Simulation summary

Within CHGNet 0.3.0 (machine-learned potential), Mg₂Ge₃ZnS₆ (space group P2/m) (at 6 GPa) is found to have a mean atomic volume of 17 A^3/atom.
Within DFT (PBEsol), SnAl₂BaO₆ (space group P2₁/c) (at 2.5 GPa) is found to have a mean atomic volume of 13 A^3/atom.
Mo2Se3Te (space group R3m) was studied in rVV10, where its lattice constant a equals 3.420 angstrom, its c equals 40.01 angstrom, its mass density equals 6.838 g/cm3 and its mean nearest-neighbour (NN) spacing equals 2.606 angstrom.
CoZrHf₂ (space group Cmc2₁) (uniaxial strain ∥ [100]: -2.4%) was studied in r²SCAN+rVV10, where its theoretical bandgap equals 0.0 eV.